First-principles data

formula	space group	system	theory	remark	result
Ni2Ge	P63/mmc	-	DFT (PBE)	-	density of states within about 0.2 eV of the Fermi energy 0.638 states/eV per atom
Be2NiInAl2	Pm	under 12 GPa pressure	DFT (PBE)	-	density of states within about 0.4 eV of the Fermi energy 0.322 states/eV per atom
Ge2BiAsTe5	P3m1	-	r2SCAN+rVV10	-	calculated band gap Eg 0.31 eV
SiGeO4	P1	-	HSE06@PBE	-	calculated band gap Eg 5.96 eV
GeTiO4	I41md	-	DFT (PBE)	-	volume per atom 10.3 A^3/atom
TaNbP2	Imm2	-	DFT (r2SCAN)	-	lowest optical phonon frequency at Γ (imaginary shown as negative) 159.4 cm-1
Sn3Si4Ge7	R3m	biaxial ε∥ = +1.5%, (0001) plane	GFN1-xTB (tight binding)	-	E_strained − E_unstrained 4.280 meV/atom; mean in-plane normal stress in the tension-positive convention 1.801 GPa
GePb2O6	C2	-	GW (G0W0 from PBE)	-	calculated band gap Eg 0.53 eV
ScInAl2O6	R3	uniaxial strain ε = -1.5% along [0001]	WC	doubtful	orientationally averaged effective hole mass (harmonic average) 1.032 m_0
Y2MoN2O2	P-6m2	under 2.5 GPa pressure	hybrid DFT (HSE06)	-	net magnetization 0.22 μ_B/atom
FeCoPdAu	Pmmm	-	EAM (force field)	-	lowest optical phonon frequency at Γ (imaginary shown as negative) 108.3 cm-1
SiZr3O8	P-4m2	-	DFT (PBE)	-	formation energy -2.91 eV/atom
AgCrS2	R3m	opposite spins on successive (0001) layers	DFT (PBE)	-	net magnetization 0.00 μ_B/atom
Li3CrP2O8	C2/m	-	PBE+U	-	formation energy -2.68 eV/atom
LaPt3B	P6/mmm	biaxial ε∥ = +0.8%, (0001) plane	r2SCAN+rVV10	-	density of states within about 0.2 eV of the Fermi energy 0.396 states/eV per atom
ScPb2NbO6	Pmm2	-	DFT (r2SCAN)	doubtful: it includes the strain energy of another functional's geometry	formation energy -2.51 eV/atom
ScAlO3	R3c	(0001) in-plane biaxial strain of +1.6%, no out-of-plane cell relaxation	DFT (PBEsol)	-	mean nearest-neighbour distance 1.936 Å; d_min(O–first shell) 1.900 Å; maximum distance from O to its first-shell neighbors 2.199 Å
CuZnO2	F-43m	-	DFT (PBE)	-	formation energy -0.87 eV/atom
SnGe3Si2N8	Pm	under +3% shear between [001] and [010]	DFT (PBE)	-	calculated Eg^dir 2.067 eV
LiAgTa2O6	R32	biaxial ε∥ = +1.5%, (0001) plane	PET-OMat-S (machine-learned potential)	-	E_strained − E_unstrained 3.642 meV/atom; mean in-plane normal stress in the tension-positive convention 3.220 GPa
Fe2CoMn	R-3m	-	PET-OMat-S (machine-learned potential)	-	lowest optical phonon frequency at Γ (imaginary shown as negative) 110.1 cm-1
BN	-	free-standing 2D crystal, biaxial strain ε∥ = +1.5%	DFT (PBEsol)	-	calculated Eg^dir 4.533 eV
WSnS4	P-3m1	-	rev-vdW-DF2	-	formation energy -0.43 eV/atom
Co2Au3In3	P3m1	uniaxial strain ε = -1.5% along [0001]	DFT (LDA)	-	calculated band gap Eg 0.00 eV